Calculated properties

Crystal & Space group & Case & Theory & Remark & Energy of substitution [eV] \\
\hline
rhombohedral Ga4Al2N5P & #146 & As-for-N substitution (site 3 of 3), 1 in 10 & r2SCAN & - & 2.70 \\
tetragonal iridium indium selenide (Ir4InSe8) & #119 & Rh-for-Ir substitution, 1 in 8 & OFR2 & doubtful: it includes the strain energy of another functional's geometry & -0.41 \\
tetragonal BaMgAg2In intermetallic & #119 & Sr-for-Ba substitution, 1 in 5 & r²SCAN+SOC & doubtful: it includes the strain energy of another functional's geometry & 0.02 \\
YCu2Al3 & P6/mmm & Ca substituting for Y, 1 in 6 & PBEsol & - & 0.64 \\
RuNiCu & P3m1 & Ir substituting for Ru, 1 in 9 & optB86b-vdW & doubtful: it includes the strain energy of another functional's geometry & -0.40 \\
monoclinic SbAs3Te6 & #11 & S-for-Sb substitution, 1 in 4 & r²SCAN+D3(BJ) & - & 1.30 \\
monoclinic Pb4SnSe2Te3 & #12 & Bi-for-Te substitution (site 2 of 2), 1 in 9 & PET-MAD-S 1.6 (machine-learned potential) & - & 1.27 \\
NbIrCo2 & P4/mmm & Ni substituting for Co, 1 in 16 & r2SCAN & - & -0.31 \\
hcp cobalt metal & - & substitutional As, 1 in 36 & r2SCAN & - & 0.10 \\
tetragonal Ag9Al2Sn intermetallic & #123 & Fe-for-Al substitution, 1 in 4 & r2SCAN & - & 1.35 \\
niobium silver fluoride (Nb2AgF12) & - & Br-for-F substitution (site 3 of 6) in a sheet, 1 in 24 & r²SCAN+D3(BJ)-ATM & - & 1.43 \\
GaB2P3 & Cm & S substituting for P (site 2 of 6), 1 in 12 & PBEsol & - & 1.07 \\
L12 TiIr3 & #221 & W-for-Ir substitution, 1 in 24 & r²SCAN+SOC & doubtful: it includes the strain energy of another functional's geometry & 1.12 \\
orthorhombic In5P2As3 & #22 & S-for-As substitution (site 2 of 2), 1 in 9 & HSE06 & - & 0.42 \\
tetragonal zirconium monosulfide & #129 & Pd-for-Zr substitution, 1 in 16 & HSE06 & doubtful: the cells may differ in a second way, such as a distortion that only some of them made, so their differences needn't come from the stated change & 0.90 \\
monoclinic zirconium nickel silicide (Zr2Ni2Si3) & #11 & Ti-for-Zr substitution (9-fold site), 1 in 8 & r²SCAN+SOC & - & 0.99 \\
monoclinic yttrium gallium tin germanide (Y2GaSnGe) & #11 & Al-for-Ga substitution, 1 in 6 & PBEsol & - & 0.42 \\
B3Si & Imma & S substituting for Si (site 2 of 2), 1 in 8 & PET-OMAD-S (machine-learned potential) & - & -0.27 \\
trigonal Ba3SrMg8 intermetallic & #156 & K-for-Ba substitution (next to 3 Ba, 12 Mg and 1 Sr), 1 in 9 & HSE06 & - & 0.75 \\
tetragonal iron aluminum silicide (Fe2AlSi) & #123 & Mn-for-Fe substitution, 1 in 16 & SOGGA & doubtful: it includes the strain energy of another functional's geometry & 0.37 \\
cubic V7Co intermetallic & #229 & Zr-for-vanadium substitution (next to 8 V), 1 in 28 & HSE06 & doubtful: it includes the strain energy of another functional's geometry & 1.75 \\
orthorhombic niobium vanadium oxide (NbVO5) & #62 & S-for-O substitution (site 4 of 4), 1 in 20 & PBEsol & - & 2.97 \\
monoclinic cadmium mercury sulfide (Cd2HgS3) & #8 & Se-for-S substitution (site 2 of 6), 1 in 18 & r²SCAN+SOC & doubtful: it includes the strain energy of another functional's geometry & 0.12 \\
ZrGa2-type TiAl2 & - & vanadium-for-Ti substitution, 1 in 12 & r2SCAN & - & 0.65 \\
tetragonal Hf4ZnGa intermetallic & #124 & Tl-for-Ga substitution, 1 in 4 & AM05 & doubtful: it includes the strain energy of another functional's geometry & 1.89 \\
cubic Co3Ga intermetallic & #225 & Ir-for-Co substitution (next to 8 Co), 1 in 24 & r2SCAN & - & 0.12 \\
palmierite-type Ba3Nb2O8 & - & Ca-for-Ba substitution (6-fold site), 1 in 12 & LDA & doubtful: it includes the strain energy of another functional's geometry & 0.40 \\
tetragonal ZrAuGa2 intermetallic & #123 & Al-for-Ga substitution, 1 in 16 & PBEsol & - & -0.07 \\
1T-stannic selenide & - & Rh-for-Sn substitution, 1 in 9 & rev-vdW-DF2 & doubtful: it includes the strain energy of another functional's geometry & -0.18 \\
tetragonal Y2RuNi intermetallic & #123 & Hf-for-Y substitution, 1 in 16 & r2SCAN & - & -0.44 \\
rhombohedral Ta2W5 intermetallic & #166 & Mo-for-W substitution (next to 4 Ta and 4 W), 1 in 20 & PBEsol & - & -0.10 \\
rhombohedral IrNiGe2Si2 & #166 & As-for-Ge substitution, 1 in 8 & SevenNet-0 (machine-learned potential) & - & 0.04 \\